DFT results

Ca<sub>2</sub>FeB<sub>2</sub>O<sub>6</sub> (C2/m) was studied in r2SCAN+U, where its hole band mass in a direction inclined at 3° to [100] equals 13 m_e and its hole effective mass along the b axis equals 31 m_e.

SnTa(PO4)3 (R3c) was studied in r2SCAN, where its hole effective mass in the ab plane equals 4.4 m_e and its c-axis hole mass m<sub>h</sub>,c equals 7.2 m_e.

Within r2SCAN, ScPaCa<sub>2</sub>P<sub>4</sub> (P2/m) is found to have a [101] hole mass of 0.35 m_e, a hole effective mass along the b axis of 0.82 m_e and a m*<sub>h</sub> (2° off [10−1]) of 5.1 m_e.

C<sub>30</sub>H<sub>28</sub>Cu<sub>2</sub>N<sub>6</sub>O<sub>12</sub> (P-1) was studied in r2SCAN+rVV10, where its hole band mass in a direction inclined at 5° to [100] equals 6.0 m_e and its effective mass of holes at 17° to the b-axis equals 20 m_e.

C<sub>16</sub>H<sub>22</sub>N<sub>2</sub>O<sub>5</sub> (P1) was studied in r2SCAN+rVV10, where its effective mass of holes at 16° to the b-axis equals 4.6 m_e and its hole band mass in a direction inclined at 18° to [100] equals 10 m_e.

Within r2SCAN+rVV10, CH8GaN (C2/c) is found to have a hole band mass in a direction inclined at 9° to [100] of 2.8 m_e, a hole effective mass at 9° from the c* axis of 3.4 m_e and a hole effective mass along the b axis of 4.4 m_e.

Within r2SCAN+rVV10, C<sub>12</sub>H<sub>10</sub>CrO<sub>3</sub>S (P2<sub>1</sub>) is found to have a hole effective mass along the b axis of 16 m_e and a hole effective mass at 4° from the c* axis of 18 m_e.

Bi2Ga2Cr2O9 (Pbam) was studied in r2SCAN+U, where its hole effective mass along the b axis equals 1.5 m_e and its hole effective mass along [100] equals 5.5 m_e.

VK<sub>2</sub>I<sub>4</sub>Br<sub>2</sub> (C2/m) was studied in r2SCAN+U+rVV10, where its hole effective mass along the b axis equals 0.59 m_e, its c-axis hole mass m<sub>h</sub>,c equals 0.73 m_e and its m<sub>h</sub>* normal to the bc plane equals 7.2 m_e.

MoSrSbO<sub>6</sub> (P-31c) was studied in r2SCAN+U, where its hole effective mass in the ab plane equals 3.7 m_e.

SrCrN2 (P21/c) was studied in r2SCAN, where its hole effective mass at 7 degrees from the crystallographic c direction equals 0.78 m_e and its m<sub>h</sub>* (7° from a*) equals 8.2 m_e.

Within r2SCAN, Au<sub>2</sub>BaO<sub>2</sub> (I4<sub>1</sub>/amd) is found to have a hole effective mass in the ab plane of 1.1 m_e and a c-axis hole mass m<sub>h</sub>,c of 2.5 m_e.

Within r2SCAN+U, ordered Sr<sub>0.5</sub>Ca<sub>0.5</sub>VO<sub>3</sub> (Pmc2<sub>1</sub>) is found to have a c-axis hole mass m<sub>h</sub>,c of 3.7 m_e, a hole effective mass along the b axis of 4.1 m_e and a hole effective mass along [100] of 6.3 m_e.

chalcopyrite MgSiN<sub>2</sub> (I-42d) was studied in r2SCAN, where its hole effective mass in the ab plane equals 1.9 m_e and its c-axis hole mass m<sub>h</sub>,c equals 1.6 m_e.

Within r2SCAN+rVV10, ordered SrBr<sub>1.5</sub>Cl<sub>0.5</sub> (C2/m) is found to have a hole effective mass along the b axis of 3.8 m_e, a hole effective mass along [100] of 5.4 m_e and a m<sub>h</sub>* (⊥ ab plane) of 27 m_e.

Within r2SCAN, Ag2AlGeS4 (I-4) is found to have a hole effective mass in the ab plane of 2.3 m_e and a c-axis hole mass m<sub>h</sub>,c of 1.6 m_e.